First-principles data

hybrid DFT (HSE06) run on beta-silicon nitride, As_{N}, charge -3, spin 1/2, on the N site with 3 Si at a mean 1.74 Å, about C1 symmetry, nucleus: N with 3 Si at 1.70 to 1.82 Å, 4.11 Å from the atom with the most spin (remark: this charge is never the stable one) finished: a_iso(¹⁴N) = 17.9 MHz, axial part b of the ¹⁴N hyperfine interaction (A∥ = a_iso + 2b) = 2.24 MHz, CQ(¹⁴N) = -2.25 MHz, EFG asymmetry parameter η = 0.07, site spin magnetisation (Voronoi-cell integration) = 0.051 electrons, atomic s spin population ρs (PAW sphere) = 0.006 electrons